Computed values

## LaOs2GeSi (P4/nmm)
r2SCAN+rVV10 results
field gradient Vzz at La: -20.04 10²¹ V/m²
asymmetry η of the gradient at La: 0.00
frequency of ¹³⁹La's highest NQR line: 21.39 MHz

## LaGeI (P-3m1, no. 164)
r2SCAN+rVV10 results
field gradient Vzz at La: -2.25 10²¹ V/m²
asymmetry η of the gradient at La: 0.00
frequency of ¹³⁹La's highest NQR line: 2.40 MHz